Calculated properties

fcc Cu symmetric tilt Σ5 (210)/[001] GB with F solute, 1 solute atom per 0.86 nm²
functional: RPBE
remark: the same calculation in r2SCAN missed its lab check
segregation energy from a substitutional site in bulk Cu (negative if bound) (most stable site): -0.97 eV